{"compound": "ScAl3", "space_group": "Pm-3m", "system": "Fe-on-Sc substitution (Fe_{Sc})", "method": "PBEsol on r²SCAN geometries", "remark": "not checked against measurements", "solution energy (against bulk Fe and bulk Sc) [eV]": 2.47}
{"compound": "amorphous Y2Si2O7 with one added Cu atom", "system": "q = +1, EF = Eg/2 above the VBM, average of the lowest-energy sites of all cells", "method": "r²SCAN+rVV10 on r²SCAN geometries", "remark": "not checked against measurements; a learned potential made the glass; the glass settled further in some cells", "solution energy (against bulk Cu) [eV]": 1.17, "solution energy (against a free Cu atom) [eV]": -2.96}
{"compound": "WC", "space_group": "P-6m2", "system": "Ag-on-W substitution (Ag_{W}), element-rich limits at μi = μi(pure element) or where a vacancy formation energy reaches zero, other compounds neglected", "method": "optB86b-vdW on r²SCAN geometries", "remark": "not checked against measurements", "solution energy (W-rich, Ag from bulk Ag) [eV]": 5.67, "solution energy (C-rich, Ag from bulk Ag) [eV]": 5.18}
{"compound": "W2C", "space_group": "P-31m", "system": "Ni-on-W substitution (Ni_{W})", "method": "DFT-r2SCAN", "remark": "not checked against measurements", "solution energy (against bulk Ni and bulk W) [eV]": 0.58}